Calculated properties

We ran DFT-PBEsol on Nb segregant at the Ti-terminated Ir(111)/TiN(111) coincidence interface (one solute atom per 1.02 nm², matched at 16:13 surface cells, rotated by 13.9°, TiN strained by 0.8% and 0.8%) (remark: not checked against measurements; an idealized interface, with no sites tried inside the TiN) and found that its E_seg,min (from a bulk Ir substitutional site, negative if bound) is 0.12 eV.

When Pt at the fcc Ir Σ5 (210)[001] symmetric tilt GB (one solute atom per 0.83 nm²) is calculated with DFT-r2SCAN (remark: this method missed its lab check), the E_seg,min (from a bulk Ir substitutional site, negative if bound) is -0.50 eV.